{"compound": "SrHOI", "space_group": "P63mc, No. 186", "system": "V_H[0], 32 atoms per supercell, pure elements as reference", "method": "r2SCAN+rVV10", "formation enthalpy [eV]": 2.86}
{"compound": "Co3Ga2Ge", "space_group": "Cmmm, No. 65", "system": "V_Co[0] (next to 6 Co, 4 Ga and 4 Ge), 24 atoms per supercell, pure elements as reference", "method": "r2SCAN", "remark": "doubtful", "formation enthalpy [eV]": 0.38}
{"compound": "SrHfV2O8", "space_group": "P-3m1, No. 164", "system": "neutral vanadium self-interstitial, 36 atoms per supercell, pure elements as reference", "method": "HSE06", "remark": "doubtful: it includes the strain energy of another functional's geometry", "formation enthalpy [eV]": -0.39}
{"compound": "La2Au3Zn4Ga", "space_group": "P-4m2", "system": "neutral Au vacancy (4-fold site), 30-atom cell, from the pure elements", "method": "PBEsol", "formation enthalpy [eV]": 1.34}
{"compound": "TiRu4Al3", "space_group": "I4/mmm, No. 139", "system": "V_Al[0] (site 1 of 2), 32 atoms per supercell, pure elements as reference", "method": "r2SCAN", "formation enthalpy [eV]": 5.32}
{"compound": "In2Ga3As4Sb", "space_group": "I-4m2", "system": "neutral Ga-on-In antisite, 30-atom cell, from the pure elements", "method": "LDA", "remark": "doubtful: it includes the strain energy of another functional's geometry", "formation enthalpy [eV]": -0.14}
{"compound": "TaW2Mo4", "space_group": "I4mm", "system": "neutral Ta-on-W antisite (8-fold site), 35-atom cell, from the pure elements", "method": "HSE06", "remark": "doubtful: it includes the strain energy of another functional's geometry", "formation enthalpy [eV]": -0.58}
{"compound": "Ca2Cu4ZnSi3", "space_group": "P-4m2, No. 115", "system": "Zn_Cu[0] (site 2 of 3), 30 atoms per supercell, pure elements as reference", "method": "LDA", "remark": "doubtful: it includes the strain energy of another functional's geometry", "formation enthalpy [eV]": -0.06}
{"compound": "Pb7S3SeTe3", "space_group": "Cm, No. 8", "system": "V_Pb[0] (site 6 of 7), 42 atoms per supercell, pure elements as reference", "method": "HSE06", "remark": "doubtful: it includes the strain energy of another functional's geometry", "formation enthalpy [eV]": 2.34}
{"compound": "LaY3As4", "space_group": "Cmmm", "system": "neutral Y vacancy (site 1 of 2), 48-atom cell, from the pure elements", "method": "PET-OMAD-S (machine-learned potential)", "formation enthalpy [eV]": 5.74}
{"compound": "Ba5GaSi2", "space_group": "I4/mcm, No. 140", "system": "Si_i[0], 32 atoms per supercell, pure elements as reference", "method": "vdW-DF3-opt2", "remark": "doubtful: it includes the strain energy of another functional's geometry", "formation enthalpy [eV]": 0.08}
{"compound": "Ru2PtNiAl4", "space_group": "R-3m, No. 166", "system": "H_i[0], 32 atoms per supercell, pure elements as reference", "method": "HSE06", "remark": "doubtful: it includes the strain energy of another functional's geometry", "formation enthalpy [eV]": 0.96}
{"compound": "ScRh6As4", "space_group": "P-6m2, No. 187", "system": "V_Rh[0] (11-fold site), 33 atoms per supercell, pure elements as reference", "method": "rev-vdW-DF2", "remark": "doubtful: it includes the strain energy of another functional's geometry", "formation enthalpy [eV]": 0.29}
{"compound": "Cd3HgZn2Te6", "space_group": "P3m1, No. 156", "system": "V_Cd[0] (site 3 of 3), 36 atoms per supercell, pure elements as reference", "method": "PBEsol", "remark": "doubtful", "formation enthalpy [eV]": 2.01}
{"compound": "UCdO4", "space_group": "Cmmm, No. 65", "system": "U_Cd[0], 24 atoms per supercell, pure elements as reference", "method": "mBEEF", "remark": "doubtful: it includes the strain energy of another functional's geometry", "formation enthalpy [eV]": -5.55}
{"compound": "Sc2Ga2GeO8", "space_group": "C2/m, No. 12", "system": "V_O[0] (next to 2 Ga and 1 Ge), 26 atoms per supercell, pure elements as reference", "method": "PBEsol", "formation enthalpy [eV]": 5.20}
{"compound": "RhPd3", "space_group": "Pm-3m, No. 221", "system": "Pd_Rh[0], Pd-rich limit, 32-atom supercell", "method": "SCAN+rVV10", "remark": "doubtful: it includes the strain energy of another functional's geometry", "formation enthalpy [eV]": -0.02}
{"compound": "Ca4Pt3", "space_group": "R-3m, No. 166", "system": "Pt_i[0], Pt-rich limit, 28-atom supercell", "method": "PBEsol", "formation enthalpy [eV]": -0.94}
{"compound": "Ni7Al", "space_group": "Fm-3m, No. 225", "system": "V_Ni[0] (next to 12 Ni), Al-rich limit, 32-atom supercell", "method": "PET-OMat-S (machine-learned potential)", "formation enthalpy [eV]": 1.64}
{"compound": "Ga2AlN3", "space_group": "Cc, No. 9", "system": "V_N[0] (site 1 of 3), 36 atoms per supercell, pure elements as reference", "method": "r2SCAN+D4", "formation enthalpy [eV]": 5.49}
{"compound": "MgYPt6", "space_group": "P4/mmm", "system": "neutral Y-on-Pt antisite (next to 4 Mg and 8 Pt), 32-atom cell, from the pure elements", "method": "OFR2", "remark": "doubtful: it includes the strain energy of another functional's geometry", "formation enthalpy [eV]": -1.57}
{"compound": "In4P3Sb", "space_group": "Pmm2, No. 25", "system": "In_Sb[0], 32 atoms per supercell, pure elements as reference", "method": "PBEsol", "formation enthalpy [eV]": 1.32}
{"compound": "Mg2YSnN", "space_group": "P4/mmm, No. 123", "system": "Sn_Mg[0], 30 atoms per supercell, pure elements as reference", "method": "PET-OMat-S (machine-learned potential)", "formation enthalpy [eV]": 1.71}
{"compound": "Ti4CrCN4", "space_group": "R-3m, No. 166", "system": "N_C[0], 40 atoms per supercell, pure elements as reference", "method": "r2SCAN", "formation enthalpy [eV]": -1.76}